| Formula | Space group | Theory | Mean high-frequency relative permittivity | Zero-frequency electronic refractive index (directional average) | Refractive index difference ne − no |
|---|---|---|---|---|---|
| AgBrCl3Na3 | No. 221 | LDA | 3.401 | 1.844 | 0.000 |